[PBEsol on r²SCAN+rVV10 geometries] antipolar Pbca ZrO2 (001) slab in vacuum (6 cation layers), indexed on a 10.1 × 5.3 × 5.1 Å cell, at +1.5% biaxial strain, bare (remark: not checked against measurements): specific surface energy (mean of both faces, relative to the equally strained crystal) = 1.57 J m-2, ΔE vs. unstrained bulk m-phase (P21/c) = 515.5 meV per cation, excess energy of the equally strained parent bulk over the zero-strain bulk monoclinic polymorph (P21/c) = 68.7 meV per cation, absolute vacuum-level difference between the two surfaces = 0.00 eV